DFT results

At the DFT-r2SCAN level, Ru substituting for Sc at the coincidence interface of Al3Sc(111) with Ru(0001) (one impurity atom per 0.87 nm², near-coincidence match of 3:13 surface cells, in-plane rotation 16.1°, misfit accommodated by straining the ruthenium 2.7% and 2.7%) (remark: not checked against measurements; an idealized interface, with no sites tried inside the Ru; the conductor would break within itself first) shows an E_seg^FS, substitutional solute from bulk Al3Sc to the Al3Sc fracture surface (negative = bound) of -1.26 eV.